compound, space group, method, result
Ba2CuSb3, Fmmm, r2SCAN+rVV10, number of electrons in occupied 5p states per Sb atom 4.1; occupied Sb 5p band center relative to the Fermi level -2.45 eV
Ag5In2, Cccm, DFT (r2SCAN), number of electrons in occupied 4d states per Ag atom 9.8; occupied Ag 4d band center relative to the Fermi level -5.05 eV; number of electrons in occupied 5s states per In atom 1.4; occupied In 5s band center relative to the Fermi level -5.55 eV; number of electrons in occupied 5p states per In atom 2.4; occupied In 5p band center relative to the Fermi level -3.05 eV
orthorhombic Fe5La2Si4, "Fmmm, no. 69", DFT (r2SCAN), number of electrons in occupied 5d states per La atom 2.4; occupied La 5d band center relative to the Fermi level -2.51 eV; number of electrons in occupied 4f states per La atom 0.2; occupied La 4f band center relative to the Fermi level -1.93 eV; number of electrons in occupied 3d states per Fe atom 6.8; occupied Fe 3d band center relative to the Fermi level -2.59 eV
rhombohedral FeRu3Sc2, "R-3m, no. 166", DFT (r2SCAN), number of electrons in occupied 3d states per Sc atom 1.8; occupied Sc 3d band center relative to the Fermi level -2.04 eV; number of electrons in occupied 3d states per Fe atom 6.6; occupied Fe 3d band center relative to the Fermi level -3.00 eV; number of electrons in occupied 4d states per Ru atom 7.4; occupied Ru 4d band center relative to the Fermi level -2.73 eV